{"formula": "RhHfLiGe", "sg": "No. 216", "xc": "MS2", "volume [Å³ per atom]": 15}
{"formula": "ordered Si0.5Ge0.375Sn0.125", "sg": "No. 8", "xc": "MACE-MPA-0 (machine-learned potential)", "formation energy [eV per atom]": 0.1}
{"formula": "Hg2WMoN4", "sg": "P-6m2", "xc": "MACE-MPA-0 (machine-learned potential)", "remark": "doubtful: it relaxed to a cell whose proportions differ from the given one's by over 8%", "formation energy [eV per atom]": 0.1}
{"formula": "GaMn", "sg": "No. 198", "case": "at a pressure of 15 GPa", "xc": "HSEsol", "density of states within about 0.2 eV of the Fermi level [states/eV per atom]": 0.365, "spin polarisation near the Fermi level [%]": -66.95, "largest spin moment on one atom [μB]": 3.442}
{"formula": "NiHf4", "sg": "No. 87", "case": "at a pressure of 6 GPa", "xc": "r2SCAN meta-GGA", "remark": "without LO-TO splitting", "highest zone-center phonon frequency [cm⁻¹]": 162}
{"formula": "ScLu3S8", "sg": "No. 1", "xc": "r2SCAN meta-GGA", "formation energy [eV per atom]": -1.9}
{"formula": "CdLiKO2", "sg": "No. 12", "xc": "vdW-DF-C09", "remark": "doubtful: it includes the strain energy of another functional's geometry", "formation energy [eV per atom]": -1.6}
{"formula": "In3BP4", "sg": "No. 38", "xc": "r2SCAN meta-GGA", "formation energy [eV per atom]": -0.1}